Calculated properties

[r2SCAN+rVV10] AmRbPS4 (P21/m): electron effective mass = 0.74 m₀
[r2SCAN meta-GGA] Ti6IrN (P-1): N_3d(E_F) of Ti in states/(eV·Ti atom) = 0.74, N_5d(E_F) of Ir in states/(eV·Ir atom) = 0.15, N_2p(E_F) of N in states/(eV·N atom) = 0.033